Computed values

| Compound | Space group | System | Theory | Remark | Result | measured |
|---|---|---|---|---|---|---|
| ordered Cd₀.₅Zn₀.₅S | R3m | under uniaxial strain of -0.8% in the [0001] direction | r²SCAN+rVV10 | - | calculated band gap 1.8 eV | - |
| ilmenite-type MgSiO₃ | - | under uniaxial strain of +3% in the [0001] direction | r2SCAN meta-GGA | - | lowest optical phonon at the zone centre (negative if imaginary) 269.6 cm⁻¹; mean lattice thermal conductivity at 300 K 20.85 W/(m K); lattice thermal conductivity across the c axis at 300 K 23.68 W/(m K); lattice thermal conductivity along the c axis at 300 K 15.20 W/(m K); mean lattice thermal conductivity at 300 K with a single isotope of each element 21.20 W/(m K) | unstrained MgSiO3 (enstatite, Pbca): thermal conductivity 4.34 W/(m K) (293 K), thermal conductivity 4.47 W/(m K) (293 K) |
| LiNbO3-type MgTiO3 | R3c | - | N12 | - | mean electron mass 2.07 m_e | - |
| Sc3Se2S | Immm | +2% uniaxial strain along [001] | BLYP | - | density of states within about 0.2 eV of the Fermi level 0.576 states/eV per atom | - |
| RuPdSi | P4/nmm | - | DFT (PBEsol) | - | volume 14 Å³/atom | - |
| B1 ZnO | - | [110]–[001] shear strain: +1.8% | DFT (PBEsol) | - | energy relative to the unstrained cell 0.825 meV/atom; shear stress 1.520 GPa | - |
| In₄N₂PSb | P3m1 | (0001) biaxial strain, ε = -3% | HSE06 hybrid DFT | - | mean in-plane stress, positive in tension -4.066 GPa | - |
| CdNbIr₂ | P4/mmm | - | DFT (PBEsol) | without LO-TO splitting | top optical phonon 226 cm-1 | - |
| Ga₄NP₂As | Cm | (001)-plane biaxial strain: +2.4%, cell clamped out of plane | SevenNet-0 (machine-learned potential) | without LO-TO splitting | top optical phonon 365 cm-1 | - |
| Zr₆Ti₄AgAu | I4/mmm | - | EAM (force field) | without LO-TO splitting | top optical phonon 243 cm-1 | - |
| Rb₂AuCuSe₂ | C2/m | [001] axis strained by +2%, remaining dimensions unchanged | DFT (PBEsol) | - | energy relative to the unstrained cell 1.808 meV/atom; uniaxial stress, positive in tension 0.828 GPa | - |
| W₂B | I4/mcm | - | DFT-LDA | - | density of states within about 0.2 eV of the Fermi level 0.574 states/eV per atom | - |
| Li₂BaSnO₄ | I4̄2m | - | MACE-MPA-0 (machine-learned potential) | - | shear modulus (Hill average) 29.48 GPa; Young's modulus (Hill average) 77.10 GPa; elastic constant C11 121.8 GPa; elastic constant C12 50.29 GPa; elastic constant C13 44.53 GPa; elastic constant C33 88.31 GPa | - |
| ordered Cd₀.₅Mg₀.₅S₀.₅Se₀.₅ | P4̄m2 | - | PET-MAD-S 1.6 (machine-learned potential) | - | shear modulus (Hill average) 17.71 GPa; Young's modulus (Hill average) 47.86 GPa; elastic constant C11 83.46 GPa; elastic constant C12 31.46 GPa; elastic constant C13 47.49 GPa; elastic constant C33 62.93 GPa | - |
| WO₂ | R3m | - | HSE06+D3(BJ) | - | calculated band gap 1.6 eV | - |
| YCuSnS₃ | Ama2 | - | r2SCAN meta-GGA | - | bulk modulus 43 GPa | - |